Crystal & Space group & Functional & Remark & ΔH_mix relative to KMgCuSe2 (P2/c) and KMgAgSe2 (P2/c) [meV per atom] \\
\hline
K2Mg2CuAgSe4 & P-1 & PET-OMat-S (machine-learned potential) & doubtful: the cell and its end members may not have kept one structure & -0.333 \\